{"compound": "clean Cu(111) single-crystal surface", "system": "ordered monolayer of the carboxylic acid C12H25NO2 (R-COOH → RCOO* + ½ H2, R = 11-aminoundecyl), 1-molecule cell, 4.55 molecules/nm²", "method": "rev-vdW-DF2", "remark": "this kind of calculation missed its lab check; such changes were mostly too negative", "change in work function after coating (Δφ) [eV]": -1.96}